DFT results

[HSE] GaN, Zr in an interstitial position, in the lowest-energy configuration along its migration path (remark: a rival form or path lies close; not checked against measurements): relaxation volume (charge +2, Fermi level at the valence band top) = 24.9 Å³, relaxation volume (charge +2, Fermi level at the conduction band bottom) = 37.1 Å³
[r²SCAN] RuAl (Pm-3m), Pt on Al's site: relaxation volume (216-site supercell) = 3.5 Å³, distance from the defect atom to the nearest Ru atom = 2.61 Å, Bader charge of the Pt defect atom = -0.66 e
[r²SCAN] AlN, In on the Al site, energetically preferred configuration in each charge state (remark: not checked against measurements): relaxation volume (charge 0) = 9.0 Å³, slope of the formation energy with tensile biaxial strain in the (001) plane (charge 0) = -168 meV/%, slope of the formation energy with tensile strain under uniaxial stress along [100] (charge 0) = -60 meV/%
[HSE] baddeleyite-type HfO2, Au in an interstitial position, energetically preferred configuration in each charge state (remark: not checked against measurements): relaxation volume (charge +1, Fermi level at the valence band top) = 11.7 Å³, relaxation volume (charge +1, Fermi level at the conduction band bottom) = 11.7 Å³, slope of the formation energy with tensile biaxial strain in the (001) plane (charge +1, Fermi level at the valence band top) = -214 meV/%, slope of the formation energy with tensile strain under uniaxial stress along [100] (charge +1, Fermi level at the valence band top) = -41 meV/%
[DD-r2SCAN] monoclinic Ga2O3, N on the O site adjacent to N on the O site, energetically preferred configuration in each charge state (remark: not checked against measurements): relaxation volume (charge 0) = 2.8 Å³, slope of the formation energy with tensile biaxial strain in the (001) plane (charge 0) = -207 meV/%, slope of the formation energy with tensile strain under uniaxial stress along [100] (charge 0) = -97 meV/%
[r²SCAN] C54 TiSi2 (Fddd, orthorhombic), Zn on the Ti site (remark: not checked against measurements): relaxation volume = 1.9 Å³, slope of the formation energy with tensile biaxial strain in the (001) plane = -1 meV/%, slope of the formation energy with tensile strain under uniaxial stress along [100] = 28 meV/%
[r²SCAN] cubic ZrN, Mn on the Zr site (remark: not checked against measurements): relaxation volume = -1.9 Å³, local moment on the solute = 4.2 μB, change in the total moment from the defect = 4.4 μB, slope of the formation energy with tensile biaxial strain in the (001) plane = 49 meV/%, slope of the formation energy with tensile strain under uniaxial stress along [100] = 20 meV/%
[r²SCAN] Si, substitutional Ag, energetically preferred configuration in each charge state (remark: the spin is unsure): relaxation volume (charge +1, Fermi level at the valence band top) = 5.1 Å³, relaxation volume (charge +1, Fermi level at the conduction band bottom) = 2.2 Å³, slope of the formation energy with tensile biaxial strain in the (001) plane (charge +1, Fermi level at the valence band top) = -39 meV/%, slope of the formation energy with tensile strain under uniaxial stress along [110] (charge +1, Fermi level at the valence band top, minimum over orientations) = -48 meV/%, slope of the formation energy with tensile strain under uniaxial stress along [110] (charge +1, Fermi level at the valence band top, maximum over orientations) = 11 meV/%